First-principles data

Li3Ni2Sc3O8 (space group F222)
functional: r2SCAN+U
enthalpy of formation: -2.77 eV per atom

beryllium chloride (BeCl$_2$) (space group I-42d)
functional: r2SCAN+U
enthalpy of formation: -1.62 eV per atom
lab value: BeCl2 (phase not stated): formation enthalpy = -511.7 kJ/mol (298 K)

copper molybdenum chloride (CuMoCl$_5$) (space group C2/m)
functional: r2SCAN+rVV10
enthalpy of formation: -1.07 eV per atom

SnI$_2$F$_2$ (space group I4/mmm)
functional: r2SCAN+rVV10
enthalpy of formation: -1.53 eV per atom

sodium barium bismuth oxide (Na$_3$BaBiO$_5$) (space group C2/m)
functional: r2SCAN+rVV10
enthalpy of formation: -1.81 eV per atom

InTiCl3 (space group C2/c)
functional: r2SCAN+U+rVV10
enthalpy of formation: -1.49 eV per atom

WC-type CrC (space group P-6m2)
functional: PBE
enthalpy of formation: -0.03 eV per atom

uranium oxide (U$_2$O$_3$) (space group P-3m1)
functional: r2SCAN
enthalpy of formation: -3.16 eV per atom

lithium strontium chloride (Li$_2$SrCl$_4$) (space group I-42m)
functional: r2SCAN+rVV10
enthalpy of formation: -2.33 eV per atom

barium magnesium selenide (BaMg$_3$Se$_4$) (space group I-42m)
functional: HSEsol
enthalpy of formation: -1.54 eV per atom

CsCl-type EuCd
functional: r2SCAN
enthalpy of formation: -0.40 eV per atom

mackinawite (FeS) (space group P4/nmm)
functional: r2SCAN+rVV10
enthalpy of formation: -0.53 eV per atom
lab value: FeS (α, iron-rich pyrrhotite): formation enthalpy = -100 kJ/mol